| crystal | space group | system | functional | remark | IP [eV] | observed |
|---|---|---|---|---|---|---|
| cubic LiAlH4(110) | P-43m | 11.3-Å-thick slab | AM05 | - | 6.9 | - |
| trigonal ordered Sn0.25Si0.25Ge0.5(11-20) | P3m1 | 8.2 Å layer with hydrogen surface passivation | DFT-PBEsol | - | 4.7 | - |
| hexagonal La2O3(11-20) | - | 3.9-Å-thick slab | DFT-PBE | - | 4.0 | - |
| trigonal WSSe | P-3m1 | nanosheet, 5L | PBE+D3(BJ) | doubtful | 4.4 | - |
| W4S3O5 | - | neutral O vacancy (site 3 of 4) in a sheet, 36-atom cell | DFT (LDA) | doubtful | 5.4 | - |
| SiO2 | - | slab model of the (110) surface, with a thickness of about 11 Å | hybrid DFT (HSE06) | - | 9.4 | - |
| t-HfO2(100) | - | 3.6-Å-thick slab | rSCAN | - | 6.5 | - |
| ZnSnBr6 | - | nanosheet | DFT-PBE | - | 7.2 | - |
| θ-Al2O3(001) | - | 16.5-Å-thick slab | BLYP | - | 6.4 | - |
| orthorhombic SnS(010) | Pnma | 4.0-Å-thick slab | DFT-PBE | - | 5.2 | SnS (Pnma): ionisation energy 4.71 eV (single crystal, 300 K, XPS) |
| hexagonal diamond (C) | - | (10-11) facet, 12.5 Å layer with hydrogen surface passivation | HSE06@PBE | - | 3.6 | - |
| monoclinic ordered GaSe0.5S0.5 | Cm | nanosheet, number of layers: 1 | PBE0@PBE | - | 6.9 | - |
| monoclinic BiSbTe3 | C2/m | nanosheet, number of layers: 1 | vdW-DF-C09 | - | 5.2 | - |
| monoclinic ordered GeS0.5Se0.25Te0.25 | Cm | nanosheet, number of layers: 1 | HSE06@PBE | - | 4.7 | - |
| rhombohedral ordered Hg0.5Zn0.5Te(11-20) | R3m | 4.4-Å-thick slab | DFT-PBEsol | - | 5.2 | - |
| Zn2SSe | P3m1 | (11-20) surface, 5.8 Å film | DFT-PBEsol | - | 6.1 | - |